When a La<sub>2</sub>O<sub>3</sub>(0001) [P-3m1]/MoSe<sub>2</sub>(0001) [P6<sub>3</sub>/mmc] junction is calculated with r²SCAN+rVV10, the work of separation is 0.354 J m-2, the shortest interfacial contact distance is 3.12 Å and the interface dipole barrier is -0.0544 eV.
We ran r²SCAN+rVV10 on a Cu(111) [Fm-3m]/Nb<sub>2</sub>GaC(0001) [P6<sub>3</sub>/mmc] junction and found that its work of separation is 4.28 J m-2, its shortest interfacial contact distance is 2.48 Å and its contact potential V<sub>c</sub> is 0.0138 eV.
When bilayer WAg<sub>2</sub>Se<sub>4</sub> is calculated with r²SCAN+rVV10 (remark: this method failed a lab check: work of separation), the work of separation is 0.296 J m-2.
When a Cu<sub>2</sub>CdSiTe<sub>4</sub>(001) [I-42m]/Ge(100) [Fd-3m] junction is calculated with r²SCAN+rVV10, the work of separation is 0.825 J m-2, the shortest interfacial contact distance is 2.33 Å and the interface dipole barrier is -0.355 eV.